r²SCAN ΔSCF on r²SCAN+rVV10 geometries predicts that a surface Hf atom (bonded to 6 O, and to I of the adsorbate; 1.8 Å below the adsorbate-free surface's top heavy atom; one of 3 alike) beside reacted HfI4 (split into HfI3 (on Hf and O) and I (on Hf)) on hydroxylated monoclinic HfO2(-111), with 2.3 terminal OH and 2.3 bridging OH per nm² (coverage 0.76 per nm²) (remark: its lab check passed, but had no case like this; other products may be lower; less sure for a transition metal in a compound) has a binding energy offset of the hafnium 4f7/2 photoemission peak from the substrate's own peak of 0.07 eV, an initial-state part of BE(Hf 4f7/2) − BE(substrate Hf 4f7/2) of 0.15 eV and a Hf 4f7/2 final-state shift vs. the substrate line of -0.08 eV.

transition-state theory on optB88-vdW//r²SCAN+rVV10 predicts that the reaction [C6H6N]* + HfCp2Cl2 → Cl* + [C6H6N]Hf(C5H5)2Cl* (HfCp2Cl2 = dichlorobis(cyclopentadienyl)hafnium) at a full inhibitor layer of aniline (bound by aniline → C6H6N* + ½ H2; 1.9 per nm²) on bare (0001) face of ruthenium (in-plane cell area 1.57 nm², pressure of the gas 10 Pa) (remark: not checked against measurements; the product can fall back, so it assumes a further step that takes 1 s; with estimated vibrations) has a log10 of the net rate per site in s⁻¹ at 150 °C, for this reaction in the absence of competing ones of 1.9, a log10 of the net rate per site in s⁻¹ at 250 °C, for this reaction in the absence of competing ones of -1.2 and a log10 of the net rate per site in s⁻¹ at 350 °C, for this reaction in the absence of competing ones of -3.3.

HSE06 predicts that Au on Si's site in diamond cubic Si (space group Fd-3m) (charge 0, spin 1/2, about C1 symmetry, nucleus: Si with 4 Si at 2.35 to 2.36 Å, 3.81 Å from the atom with the most spin) (remark: not the lowest state that a search found; the ground state is unsure; the isotropic part lacks core polarization) has an isotropic part of the ²⁹Si hyperfine tensor of -20.1 MHz and a ²⁹Si anisotropic hyperfine parameter b (with A∥ = a + 2b) of -4.61 MHz.

PBE0-D3(BJ) gives the gas-phase reaction Al(CH3CH(CH2)CH3)2(EtCp) → Al(CH3CH(CH2)CH3)(EtCp) + CH3CH(CH2)CH3 (remark: not checked against measurements) a molar enthalpy of reaction at 298 K of 295.6 kJ/mol and an entropy change on reaction at a temperature of 298 K and a pressure of 1 bar of 205 J/(mol K).

r²SCAN+rVV10 gives the reaction Ru(tmm)(CO)3 → Ru(tmm)(CO)2* + CO (Ru(tmm)(CO)3 = tricarbonyl(trimethylenemethane)ruthenium) at a full inhibitor layer of acetylacetone (enol) (bound by Hacac + NH2* → C5H7O2* + NH3; 3.4 per nm²) on non-crystalline Si<sub>3</sub>N<sub>4</sub> with 4.3 surface NH<sub>2</sub> and 4.3 surface NH per square nanometer (A = 1.16 nm² per cell) (remark: not checked against measurements; from a constrained structure, not a true saddle; its edge-sharing tetrahedra may be unusually reactive; one patch of a glass that a learned potential made; the slab has a lower form) a transition-state energy referenced to the reactants at infinite separation of 5.81 eV, a transition-state energy relative to the adsorbed state of 6.30 eV and a shift of the transition-state energy by the inhibitor, inhibited less uninhibited surface, each at its best site of 4.89 eV.

transition-state theory on RPBE//r²SCAN+rVV10 gives the reaction PH3(g) → PH2* + H* (dissociative adsorption; PH2 goes to the Ga rest atom and H to the Ga adatom) at an adatom and the nearest rest atom (bare Ga and bare Ga) on GaN (0001) surface, 2×2, Ga adatoms, otherwise adsorbate-free (A = 1.05 nm² per surface cell) (remark: r2SCAN+rVV10 missed its lab check on barriers) a decadic logarithm of the rate per available site in 1/s, from the gas phase over the barrier, at 1 Torr and 700 °C of 0.9, a decadic logarithm of the rate per available site in 1/s, from the gas phase over the barrier, at 1 Torr and 900 °C of 1.2, a decadic logarithm of the rate per available site in 1/s, from the gas phase over the barrier, at 1 Torr and 1100 °C of 1.4, a base-10 logarithm of the rate constant (s⁻¹) at 700 °C, with the adsorbed state as the initial state of 9.9 and a base-10 logarithm of the rate constant (s⁻¹) at 900 °C, with the adsorbed state as the initial state of 10.4.

r²SCAN+rVV10 gives the reaction O-H* + Si(nPr)Cl3 → O-Si(nPr)Cl2* + HCl (first ligand exchange) on amorphous SiO2 with 4.1 OH per nm² (1.45 nm² cell) (remark: not checked against measurements; one patch of a glass that a learned potential made) an adsorption energy prior to reaction, negative for binding of -0.81 eV, an energy of reaction between isolated reactants and isolated products of -0.36 eV, a ΔE<sub>rxn</sub> from the separated reactants to the separated products, at the most favourable site found of -0.70 eV, a reaction energy from separated reactants to adsorbed products, before desorption of -0.71 eV and a desorption energy of the gaseous product of 0.35 eV.

ωB97M-V//ωB97X-D3(BJ) gives gaseous TiHCl2⁻ (anion of: dichlorohydridotitanium) a spin multiplicity of the lowest electronic state of 3.

rev-vdW-DF2 gives SiH<sub>3</sub>N(CH<sub>3</sub>)<sub>2</sub>(ads) → N(CH<sub>3</sub>)<sub>2</sub>(ads) + SiH<sub>3</sub>(ads) on Mo(321) (remark: it probably has a faster way to split) a d(N–Si) at the transition state for the bond being cleaved of 2.42 angstrom, an imaginary frequency of the transition state (magnitude, rigid slab) of 195 cm^-1, a total net Bader charge of the adsorbed species in the TS geometry of -0.90 e and a zero-point energy correction to the forward activation energy of -0.06 eV.

r²SCAN+rVV10 predicts that Sb_5 on monolayer h-BN (best structure from the search, no reaction with the substrate) (remark: this method missed its lab check) has an energy released per atom when isolated adatoms aggregate into the cluster (positive if exothermic) of 2.07 eV, a detachment energy of one atom to an isolated adatom of 1.45 eV, a cohesive energy per atom of the adsorbed cluster, including its bonding to the surface, vs. free atoms (positive = bound) of 2.23 eV and an energy cost of dividing into two surface-bound clusters with 3 and 2 atoms of 2.34 eV.

r²SCAN gives a Ga atom (bonded to 4 O; 3.77 Å from the defect) at an O vacancy (charge +2; the missing O was bonded to 1 In, 1 Ga and 1 Zn; nearest metals Ga at 2.0 Å, Zn at 2.1 Å, In at 2.3 Å, Ga at 2.6 Å and Ga at 3.3 Å) in low-density non-crystalline InGaZnO<sub>4</sub> (mass density 5.53 g/cm³) (remark: not checked against measurements; a learned potential made the glass; includes a lasting rearrangement of the glass; without the cell's charged background, about 0.2 eV higher per unit of positive charge; with the core hole its sign may differ) an initial-state Ga 1s core-level shift (CLS) from the mean Ga binding energy in the defect-free film of 0.35 eV and an initial-state Ga 1s core-level shift (CLS) from the same atom's binding energy in the pristine structure of 0.00 eV.

r²SCAN predicts that an O atom (bonded to 3 In; 2.94 Å from the defect) at an O vacancy (charge +2; the missing O was bonded to 3 In; nearest metals In at 2.2 Å, In at 2.2 Å, In at 2.7 Å, In at 3.4 Å and In at 3.6 Å) in amorphous oxide with a metal composition of In:Ga:Zn = 3:1:1 (remark: such values missed their lab check; a learned potential made the glass; includes a lasting rearrangement of the glass) has a nuclear quadrupole coupling constant C_Q of ¹⁷O of 3.60 MHz and an electric field gradient asymmetry parameter of 0.47.

DD-PBE0 on HSE06 geometries predicts that aluminum at the silicon position (Al<sub>Si</sub>) in 4H-SiC (space group P6<sub>3</sub>mc, #186) (4H polytype, charge 0, spin 1/2, on the hexagonal site of Si, about C1 symmetry, nucleus: C with 4 Si at 1.89 to 1.90 Å, 6.07 Å from the atom with the most spin) (remark: the cell is far too small for this state; sensitive to the k-mesh; rough, as it's sensitive to the k-mesh) has an isotropic HFCC for ¹³C of 2.91 MHz and a ¹³C anisotropic hyperfine parameter b (A∥ = a + 2b) of 4.86 MHz.

LDA on r²SCAN geometries predicts that the anti-phase boundary on the (110) plane in GaAs (space group F-43m, #216) (laterally shifted from the ideal geometry, 3% out-of-plane tension, constant-stress work term included) (remark: not checked against measurements) has a fault energy per unit area of 415 mJ/m².

PBEsol + Boltzmann transport predicts that β-MgPd<sub>3</sub> (remark: the same calculation in r2SCAN missed its lab check) has a phonon-limited electrical resistivity at 295 K of 9.00 μΩ-cm, a phonon-limited electrical resistivity at 373 K of 11.5 μΩ-cm and a phonon-limited electrical resistivity at 673 K of 20.4 μΩ-cm.

detailed balance with unit sticking on optB88-vdW//rev-vdW-DF2 gives HCHO adsorbed on Co(0001) (remark: the same calculation in rev-vdW-DF2 missed its lab check on binding energies) a log10(k<sub>des</sub>/s⁻¹) at 200 °C of 6.6, a log10(k<sub>des</sub>/s⁻¹) at 300 °C of 8.4 and a log10(k<sub>des</sub>/s⁻¹) at 400 °C of 9.6.

B3LYP-D4/C-PCM gives the second transition state in the aqueous cleavage of the Si-N bond of Si(NH2)(OH)2-NHSiH3 (a cluster model of silicon nitride) by HF (3 further explicit waters, etchant at 1 mol/L, associative path; at this point: H transfer) a r(Si–N_leaving) of 1.902 angstrom and an imag. freq. (abs. value) of 865 cm^-1.

r²SCAN+rVV10 predicts that the reaction Sn(NMe2)4 → Sn(NMe2)3* + NMe2* (dissociative adsorption) on uncovered TiN(100) surface (A = 1.16 nm² per surface cell) (remark: not checked against measurements) has a product energy referenced to the separated reactants of -3.66 eV and a best-site reaction energy, separated reactants to product (best of the sites found) of -4.84 eV.

r²SCAN gives an O atom (bonded to 3 Zn; to 4 Zn without the defect; 3.87 Å from the defect) at interstitial H (charge -1; as a hydroxyl; nearest metals Ga at 2.3 Å, Zn at 2.4 Å, Zn at 2.5 Å, Zn at 2.6 Å and Zn at 2.6 Å) in amorphous In-Ga-Zn oxide (In:Ga:Zn = 1:3:6) (remark: not checked against measurements; a learned potential made the glass; metals trap two of the electrons, and in HSE06 such forms are almost never as stable as charge +1; includes a lasting rearrangement of the glass; without the cell's charged background, about 0.2 eV higher per unit of positive charge; with the core hole its sign may differ) an initial-state O 1s core-level shift (CLS) from the mean O binding energy in the defect-free film of -0.13 eV and an initial-state O 1s core-level shift (CLS) from the same atom's binding energy in the pristine structure of 0.02 eV.

harmonic transition-state theory on rev-vdW-DF2 gives the surface reaction CH<sub>3</sub>OH_ads → CH<sub>2</sub>OH_ads + H_ads on single-crystal Rh(111) (remark: this method missed its lab check on barriers) a 200 °C forward rate constant, log10(k/s⁻¹) of 6.4, a 300 °C forward rate constant, log10(k/s⁻¹) of 7.4, a 400 °C forward rate constant, log10(k/s⁻¹) of 8.1, a base-10 logarithm of the per-site reverse rate constant in s⁻¹ at 300 °C and unit coverages of 6.3 and a common logarithm of the reaction probability per molecule striking the surface from the gas at 300 °C of -3.3.

r²SCAN predicts that an O atom (neighbours Ga at 1.91 Å (which has 4 O), Zn at 2.00 Å (4 O), Zn at 2.08 Å (4 O), In at 2.31 Å (5 O); 2.37 Å from the defect) at interstitial H (charge 0; as H on metal; nearest metals Zn at 1.7 Å, Zn at 2.0 Å, In at 3.1 Å, Ga at 3.1 Å and Zn at 3.3 Å) in amorphous oxide with a metal composition of In:Ga:Zn = 2:1:2 (remark: a learned potential made the glass; the structure isn't a minimum in HSE06; this form is never the stable one in HSE06) has a ¹⁷O a<sub>iso</sub> of -49.0 MHz, an oxygen-17 principal hyperfine parameter A of smallest magnitude of -22.0 MHz, a principal ¹⁷O hyperfine coupling constant of intermediate magnitude of -23.0 MHz and a ¹⁷O HFC tensor principal value of greatest magnitude of -102 MHz.

r²SCAN+rVV10 predicts that one triplet O2 molecule in vitreous Si<sub>2</sub>N<sub>2</sub>O (single-cell bottleneck, center-to-nearest-atom distance 1.92 Å in the pristine glass, closest approach 1.99 Å between O and Si) (remark: not checked against measurements; a learned potential made the glass; the search can miss sites where the gas takes an electron or reacts; for the intact gas, which may also react with the glass; the gas reacts beyond the saddle; the gas is partly an ion, which semilocal DFT favours; some of the gas's spin passes to the glass) has an energy barrier for permeation from the gas phase to the highest saddle point on the most favourable path through the glass of 2.39 eV, an energy barrier for diffusion along the easiest path through the glass (highest point minus lowest-energy site) of 2.78 eV and a ΔZPE (permeation barrier) of 0.05 eV.

ωB97M-V//ωB97X-D3(BJ) gives gaseous Rh(NH2)3 (name: triamidorhodium) a rhodium 4d content of the orbital vacated by vertical electron removal of 73 %, a rhodium 5s content of the orbital vacated by vertical electron removal of 15 %, a nitrogen 2p content of the orbital vacated by vertical electron removal of 10 % and an rms radius of the orbital vacated by ionization without geometry relaxation of 1.2 angstrom.

r²SCAN+rVV10 gives one antimony atom on an unsupported 1T-phase PtS<sub>2</sub> monolayer with one sulfur vacancy on the upper side (remark: not checked against measurements; may not be converged) a penetration barrier from above, relative to the landing site of 3.13 eV and an out-of-plane diffusion barrier across the sheet from the bottom side, from the landing site of 1.34 eV.

transition-state theory on rev-vdW-DF2//r²SCAN+rVV10 gives isopropoxodimethylaluminium adsorbed on a full inhibitor layer of aniline (bound by aniline + OH* → C6H6N* + H2O; 4.5 per nm²) on amorphous Al2O3 with 7.2 OH per nm² (1.11 nm² cell, gas at 10 Pa) (remark: not checked against measurements; one patch of a glass that a learned potential made; the slab has a lower form; with estimated vibrations) a log10 of the equilibrium fractional coverage of the molecular (non-dissociated) precursor state at 250 °C, ignoring its reactions of -9.9.

r²SCAN+rVV10 predicts that a vacuum-separated ZrO<sub>2</sub> (001) slab containing 6 cation planes and constructed from the tetragonal structure (space group P42/nmc) (3.6 × 3.6 × 5.2 Å cell setting, -1.5% equibiaxial strain, adsorbate-free) (remark: not checked against measurements) has a mean bond length in cation plane 1 from each surface, averaged over both sides of 2.043 angstrom, a mean bond length in cation plane 2 from each surface, averaged over both sides of 2.105 angstrom and a mean bond length in cation plane 3 from each surface, averaged over both sides of 2.123 angstrom.

LAK on r²SCAN geometries gives an O atom (bonded to 1 In and 3 Zn; 3.57 Å from the defect) at interstitial H (charge -1; as H on metal; nearest metals Zn at 1.8 Å, In at 1.8 Å, Ga at 2.3 Å, Zn at 2.6 Å and In at 3.5 Å) in amorphous oxide with a metal composition of In:Ga:Zn = 3:1:2 (remark: such values missed their lab check; a learned potential made the glass; usually not the lowest form at this charge) a nuclear quadrupole coupling constant C_Q of ¹⁷O of -3.52 MHz.

HSE06-D3//r²SCAN+rVV10 gives SiH2(NHtBu)2 adsorbed on bare AlN(10-10) (molecularly adsorbed at 0.59 per nm²) (remark: not checked against measurements; partly dissociated, with a bond stretched by over 18%) an adsorbate binding energy E<sub>b</sub> (more negative = stronger binding) of -4.99 eV.

r²SCAN+rVV10 predicts that polar orthorhombic (Pca21) HfO2 with Sr on 3.12% of the cation sites and compensating vacancies on 1.56% of the O sites ((001) film at +1% biaxial strain, one quasi-random Hf31SrO63 cell) has a volume per cation site of 33.83 Å3, an avg. polar displacement of anions vs. ideal fluorite lattice sites of 0.272 angstrom and a mean in-plane stress (tensile positive) of 4.4 GPa.

scalar-relativistic r²SCAN gives an isolated neutral He atom (spin-unrestricted, lowest state obtained) a net number of unpaired spins of 0.00 and a highest occupied orbital energy of -16.54 eV.

r²SCAN+rVV10 on rescaled r²SCAN geometries predicts that interstitial I in Cu (space group Fm-3m) (most stable site, I takes a site of Cu and pushes that atom out, I next to 13 Cu, host Cu displaced off the lattice sites, I taken from I2 gas) (remark: not checked against measurements; the small cell strains the interstitial, raising its energy) has a dissolution energy neglecting zero-point vibrations of 6.34 eV and a solution energy E<sub>sol</sub> with r²SCAN ZPE of 6.35 eV.

r²SCAN+rVV10 predicts that a free-standing (112) film of 8 cation layers cut from anatase (I41/amd) TiO2 (bare) (remark: not checked against measurements) has a separation of cation layers 1 and 2 (layer 1 outermost, mean of the two faces) of 2.282 angstrom, a separation of cation layers 2 and 3 (layer 1 outermost, mean of the two faces) of 2.321 angstrom, a separation of cation layers 3 and 4 (layer 1 outermost, mean of the two faces) of 2.321 angstrom and a separation of cation layers 4 and 5 (layer 1 outermost, mean of the two faces) of 2.323 angstrom.